Computed values

compound, space group, case, method, remark, result
borophosphosilicate glass with three B and two P to 14 Si (modelled as Si28B6P4O75), -, "reaction Si-O + H2 → Si-H + H-O of one molecule with one Si-O bond, at one 1.62 Å bond picked for a low product, with the attacked Si bonded to 4 O, and the leaving O to 1 B and 1 Si at an angle of 121° to the bond, with the molecule beside it, before it reacts", r2SCAN+rVV10, the glass is a bond-switching model; other bonds change too, d(Si–O) between the attacked and leaving atoms 1.62 Å; Si···H separation of the attacked centre and the guest molecule's attacking atom 3.83 Å; internuclear distance r between the attacking and transferred H atoms of the molecule 0.75 Å; distance of the transferred hydrogen atom from the leaving oxygen atom 3.15 Å
second transition state in the aqueous cleavage of the B-O bond of B(OH)F-OSi(OH)3 (a cluster model of borosilicate glass) by water (helped by H3PO4), -, "3 further explicit waters, etchant at 1 mol/L, associative path; at this point: H transfer", ωB97M-V/SMD//B3LYP-D4, -, B–O(leaving group) Wiberg bond index 0.76; charge of the central B in Knizia's intrinsic atomic orbital scheme 0.96 e; IAO charge q(O) of the leaving atom -0.89 e
gas-phase reaction [Mg(OtBu)2]2 → 2 Mg(OtBu)2, -, -, PBE0-D3(BJ), not checked against measurements, 298 K dissociation enthalpy 304.2 kJ mol⁻¹; entropy change of the reaction at 298 K and 1 bar 195 J/(mol K)
wurtzite AlN, P63mc, "Cl on N's site, neutral, Cl relaxed off the site, averaged over directions", r2SCAN + T-matrix and Boltzmann transport, this method missed its lab check; the change in the bonds probably reaches beyond the atoms calculated, defect concentration for a 10% reduction in lattice thermal conductivity at room temperature 1.6e+18 cm^-3; defect concentration for a 50% reduction in lattice thermal conductivity at room temperature 2.8e+19 cm^-3
non-crystalline In–Ga–Zn oxide with [In]:[Ga]:[Zn] = 3:2:1, -, "O atom (bonded to 3 In and 1 Ga; 3.59 Å from the defect) at interstitial H (charge -1; as a hydroxyl; nearest metals Ga at 2.4 Å, Zn at 2.6 Å, In at 2.7 Å, Ga at 2.8 Å and In at 2.9 Å)", HSE06 on r2SCAN geometries, "such values missed their lab check; a learned potential made the glass; it may ionize in a larger cell; metals trap two of the electrons, and in HSE06 such forms are almost never as stable as charge +1", C_Q(¹⁷O) -2.37 MHz
elementary step SiH3CH2CHCH2* → CH2CHCH2* + SiH3* on Si-terminated RhSi(011) in the MnP structure (b < a < c setting), -, -, rev-vdW-DF2, not checked against measurements, Δ_rE for separately adsorbed species -0.98 eV
the reaction NH3* → NH2* + H* on Mo(110) precovered with 7.1 NH per nm², -, 1.12 nm² cell, optB88-vdW//rev-vdW-DF2, the same calculation in rev-vdW-DF2 missed its lab check on clean surfaces' barriers; the layer has a lower arrangement that the search missed; counts from the reactant's rearranged layer; the search may have missed a lower arrangement of the layer; any barrier to entering the layer is left out, E_TS relative to the gas-phase reactant -0.05 eV
step in which adsorbed TiBr4 and adsorbed AlI3 react to give adsorbed AlBrI3 and adsorbed TiBr3 on Al-terminated Al3Ti(110), -, -, rev-vdW-DF2, this method puts whole depositions too far uphill; the program warned about an electronic state, Δ_rE for separately adsorbed species 1.12 eV
intermediate in the gas-phase formation of Y(CH3)Cl2 and Al(CH3)2Cl from YCl3 and Al(CH3)3 via ligand exchange, -, "spin singlet, original and newly formed bonds coexisting", ωB97X-D3(BJ), -, "entropy with respect to the infinitely separated reactants (298 K, 1 bar) -173.9 J/(mol K); net charge of the first reactant fragment from Hirshfeld population analysis -0.03 e"
Si, #227, "Ni on an interstitial site at the Shockley partial with a 30° angle between Burgers vector and dislocation line, Burgers vector 1/6⟨112⟩, line along ⟨110⟩, glide plane (111), core structure: glide set, with its core atoms paired along the line, one defect per 15.4 Å of line", dielectric-dependent r2SCAN hybrid on r2SCAN geometries, the same calculation in r2SCAN missed its lab check, "E_b to the dislocation (q = 0, E_b > 0 attractive) 0.64 eV"
α-quartz SiO2(0001) with a silanol number of 9.7 OH/nm² (all geminal), -, "etch step (*O)2SiF2 + CF4(g) → (*O)SiF3 + *OCF3 (CF4 breaking the Si-O back bond), 1.44 nm² slab model", transition-state theory on r2SCAN+rVV10, this method missed its lab check on barriers; a lower path may exist, "log10 reaction rate (s⁻¹ per free site, from gas, 1 Torr, 25 °C) -67.1; log10 reaction rate (s⁻¹ per free site, from gas, 1 Torr, 250 °C) -37.9; log10 reaction rate (s⁻¹ per free site, from gas, 1 Torr, 600 °C) -22.2; log10 of the elementary-step rate constant in s⁻¹ from the adsorbed state at T = 25 °C -60.2; log10 of the elementary-step rate constant in s⁻¹ from the adsorbed state at T = 250 °C -29.9"
"interstitial H near the SiO2/Si0.75Ge0.25(110) interface, with the Si0.75Ge0.25 strained to Si", -, "0.1 Å into the Si0.75Ge0.25 from interface 2, bonded to 1 O at charge +1, bonded to 1 Si at charge -1, Fermi level at the VBM of Si0.75Ge0.25, against H2 molecules", HISS, one site in one model; its depth differs with its charge; not checked against measurements, E_form(q = +1) 0.42 eV
Ti, P63/mmc, Ag migration by the interstitial mechanism, r²SCAN, this method missed its lab check, "E_saddle,max − E_sub 3.07 eV"
amorphous Ga2O3, -, "O atom (bonded to 3 Ga; 2.56 Å from the defect) at interstitial H (charge -1; as a hydroxyl; nearest metals Ga at 2.0 Å, Ga at 2.5 Å, Ga at 2.5 Å, Ga at 3.1 Å and Ga at 3.7 Å)", r²SCAN, "such values missed their lab check; a learned potential made the glass; metals trap two of the electrons, and in HSE06 such forms are almost never as stable as charge +1", C_Q(¹⁷O) 5.39 MHz; EFG tensor asymmetry 0.66
bare W(110) surface relative to amorphous SiO2 with 4.1 OH nm⁻², -, "initial uptake of methoxo(methyl)bis(methylcyclopentadienyl)hafnium after the inhibitor butanal (100 Pa; a full layer wherever it stays), partial pressure of the precursor: 10 Pa", transition-state theory on rev-vdW-DF2//r2SCAN+rVV10 (no better than guessing on published processes), "this method missed its lab check on sticking probabilities; first steps on ideal surfaces, not a film's selectivity; one patch of a glass that a learned potential made; the reference surface relaxed to a lower form; the slab has a lower form; this approach missed its lab check on selectivity; uptake on W(110) may be too high", log10 of the uptake rate ratio of W(110) to SiO2 at 150 °C -22.3; log10 of the uptake rate ratio of W(110) to SiO2 at 250 °C -18.8; log10 of the uptake rate ratio of W(110) to SiO2 at 350 °C -15.9
amorphous Ta2O5 with 4.7 OH/nm², -, "reaction O-[C5H13O2Si]* + MoO2Cl2 → O-MoOCl2(O[C5H13O2Si])* at a full inhibitor layer of trimethoxy(propyl)silane (bound by Si(nPr)(OMe)3 + H* → SiC5H13O2* + CH4O; 1.6 per nm²), slab cell with a surface area of 1.27 nm²", r2SCAN+rVV10, one patch of a glass that a learned potential made; the slab has a lower form, transition-state Bader charge of the reacting Si atom 3.20 e; transition-state Bader charge of the reacting Mo atom 2.60 e
gas-phase reaction AsH2(NHMe) → AsH3 + HN=CH2, -, -, PBE0-D3(BJ), not checked against measurements, enthalpy of reaction at 298 K 85.1 kJ mol⁻¹; entropy change of the reaction at 298 K and 1 bar 146 J/(mol K)
Ni2Si, #62, -, r²SCAN, not checked against measurements, "Schottky defect formation energy per formula unit, non-interacting defects 2.71 eV; antisite pair formation energy (non-interacting defects) 3.34 eV; Ni Frenkel pair formation energy for well-separated defects 4.20 eV; Si Frenkel pair formation energy for well-separated defects 5.79 eV"
monoclinic HfO2, #14, "N-Ti pair (N_O–Ti_Hf), charge +2, at a 3-fold site of O, C1 symmetry, atom: the defect's N, with 1 O, 1 Ti and 1 Hf as neighbours", r²SCAN, -, largest principal self-force constant with all other atoms frozen 29.6 eV/Å²; on-site force constant along the intermediate principal axis (all other atoms fixed) 16.3 eV/Å²; self-force constant along the softest principal axis with the rest of the lattice frozen 7.05 eV/Å²
the 180° domain wall on (11-20) in wurtzite Al0.667Gd0.333N, -, "the armchair inversion boundary, one random arrangement of 240 sites", r2SCAN+rVV10, not checked against measurements, domain-wall energy 219 mJ/m²; average activation energy per unit wall area for moving a flat domain wall by one step 185 mJ/m²
amorphous In-Ga-Zn oxide (In:Ga:Zn = 2:2:1), -, "O atom (bonded to 4 In; 3.04 Å from the defect) at interstitial H (charge -1; as H on metal; nearest metals Zn at 1.9 Å, In at 1.9 Å, In at 2.1 Å, In at 3.2 Å and In at 3.3 Å)", HSE06 on r2SCAN geometries, such values missed their lab check; a learned potential made the glass; usually not the lowest form at this charge, C_Q(¹⁷O) 1.62 MHz
bare copper(111), -, "reaction Hf(NEtMe)4 → Hf(NEtMe)3* + NEtMe* (Hf(NEtMe)4 = tetrakis(ethylmethylamido)hafnium) at a full inhibitor layer of ethanol (bound by EtOH → C2H5O* + ½ H2; 4.7 per nm²), less one molecule per cell,, slab cell with a surface area of 1.48 nm²", optB88-vdW//r2SCAN+rVV10, "not checked against measurements; a product has no bond to the surface, and might desorb; includes a rearrangement of the surface; the inhibitors move aside, over an unknown barrier", energy change of reaction from isolated reactants to adsorbed products -1.46 eV
gas-phase ligand-exchange reaction SiCl4 + Al(CH3)3 → SiCl3CH3 + Al(CH3)2Cl, -, -, r2SCAN-D4//ωB97X-D3(BJ), not checked against measurements, enthalpy barrier at 298 K with respect to the free reactants on the singlet potential energy surface 68.0 kJ mol⁻¹
a-In-Ga-Zn-O (In:Ga:Zn = 1:1:2) containing an H_i defect, -, "Fermi energy at E_C, chemical potential set by ½H2", DD-PBE0, a learned potential made the glass; not checked against measurements, "spread (σ) between samples of the formation energy at the lowest-energy site, charge state +1 0.15 eV; std. dev. over samples of E_form at the lowest-energy site (charge -1, hydride sites only at charge -1) 0.21 eV"
LuPtIn, P-62m, r2SCAN structure, PBEsol + Boltzmann transport with a constant mean free path, the same calculation in r2SCAN missed its lab check; so anisotropic that a polycrystal's value can lie far from the mean, low-field Hall coefficient R_0 for H ∥ a at T = 295 K 1.92 ×10⁻¹⁰ m³/C; weak-field ordinary Hall constant at 295 K for a c-axis field (positive if hole-like) 10.6 ×10⁻¹⁰ m³/C; orientationally averaged weak-field ordinary Hall coefficient at 295 K 4.80 ×10⁻¹⁰ m³/C
[MoF5(H2O)]²⁻(aq), -, "quartet state, octahedral geometry", ωB97M-V/SMD//B3LYP-D4 with no outer waters, -, HOMO level -6.711 eV; lowest unoccupied MO energy (orbital may be spatially diffuse) 0.902 eV; solvation energy from a continuum solvent model -949.3 kJ mol⁻¹; molecular dipole moment referenced to the center of mass 10.11 D
WC, #187, -, r²SCAN, -, "average Bader atomic charge, W 1.43 e; average Bader atomic charge, C -1.43 e"
gas-phase dissociative ionization e⁻ + MoOCl(OMe) → MoOCl + OCH3⁺ (rearranged) + 2 e⁻, -, -, B2GP-PLYP-D3(BJ)//ωB97X-D3(BJ), not checked against measurements, 0 K thermochemical threshold energy 11.38 eV
HfSiO4, #141, F in an interstitial position, r2SCAN with HSE06 band edges, a lower state may be missing; a further charge may be stable, highest stable charge state 1 e; lowest thermodynamically stable charge state -1 e
reaction Ru(CH2CHCHCH2)(PhEt)* → Ru(CH2CHCHCH)(PhEt)* + H* on Ru(0001) precovered with 3.8 NH per nm², -, "1.59 nm² cell, PhEt: ethylbenzene", harmonic transition-state theory on optB88-vdW//rev-vdW-DF2, "the same calculation in rev-vdW-DF2 missed its lab check on clean surfaces' barriers; may be too fast, as any rise to the separated fragments isn't counted", "log10(k_f/s⁻¹) at 200 °C 8.5; log10(k_f/s⁻¹) at 300 °C 9.2; log10(k_f/s⁻¹) at 400 °C 9.7; log10 γ (reaction probability per gas-phase collision with the surface, no blocking by the layer, 300 °C) 0.0"
gas-phase EI fragmentation NH3 + e⁻ → [NH2]⁺ + H + 2e⁻, -, -, ωB97M-V//ωB97X-D3(BJ), -, 0 K thermochemical threshold energy 15.65 eV
aqueous wet-etch step in which NH3 breaks the Si-F bond of Si(SiH3)3-F (a cluster model for silicon previously etched with a halogen), -, "extra explicit waters: 3, etchant: 1 M, mechanism: associative", ωB97M-V/C-PCM//B3LYP-D4, this method missed its lab check, "Gibbs energy change ΔG for forming the prereaction complex from the separated reactants at 25 °C 25.6 kJ mol⁻¹; ΔG of TS1 for Si-N bond formation at 25 °C with respect to the separate reactants 54.2 kJ mol⁻¹; Gibbs energy of the addition intermediate at 25 °C measured from the isolated reactants 33.9 kJ mol⁻¹; ΔG of TS2 vs. separated reactants (Si–F cleavage, 25 °C) 80.6 kJ mol⁻¹; ΔG of the product complex vs. separated reactants (25 °C) 69.8 kJ mol⁻¹"